Simulation summary

Pd2Au3Bi2Si3 (P2/m, No. 10); PET-OMat-S (machine-learned potential) (remark: doubtful: it relaxed to a cell whose proportions differ from the given one's by over 8%); ΔEf 0.0 eV/atom
TaSiC2 (P63mc, No. 186); DFT-PBE; ΔEf 0.1 eV/atom
ordered Cd0.2Zn0.8S (R3m, No. 160); DFT-PBEsol; ΔEf -0.8 eV/atom
TaNbSb2 (Imm2); DFT-PBE; ΔEf -0.1 eV/atom
Sc5Ga2N7 (C2/m); DFT-PBEsol; ΔEf -1.5 eV/atom
SrCa6Pb (P4/mmm, No. 123); DFT-PBEsol; ΔEf -0.2 eV/atom
Cu3O2Se (P-6m2); DFT-PBEsol; ΔEf -0.2 eV/atom
ordered Hf0.5Ti0.5Ge (Pmn21, No. 31); PET-OMAD-S (machine-learned potential); ΔEf -0.7 eV/atom
BaAu2O4 (I41/a, No. 88); MACE-MPA-0 (machine-learned potential); ΔEf -1.2 eV/atom
ordered Hf0.25Ti0.75O2 (Amm2, No. 38); DFT-PBEsol; ΔEf -3.2 eV/atom
NaSnS2 (Imma, No. 74); DFT-PBE (remark: doubtful: it includes the strain energy of another functional's geometry); ΔEf -0.7 eV/atom
Cd3Sn2ZnO6 (P4mm, No. 99); rVV10; ΔEf -1.0 eV/atom
SnO2 (Fd-3m); DFT (r2SCAN) (remark: doubtful: it includes the strain energy of another functional's geometry); ΔEf -1.4 eV/atom; vs measured: SnO2 (rutile, P42/mnm): formation enthalpy = -138.8 kcal/mol
TiWTaC3 (C2/m); DFT-PBEsol; ΔEf -0.6 eV/atom
bismuth disulfide (P63/mmc, No. 194); PET-OMat-S (machine-learned potential) (remark: doubtful: it includes the strain energy of another functional's geometry); ΔEf 0.1 eV/atom
germanium monotelluride (P63/mmc, No. 194); DFT (r2SCAN); ΔEf 0.1 eV/atom; vs measured: GeTe (R3m): formation enthalpy = -7.8 kcal/mol (298 K)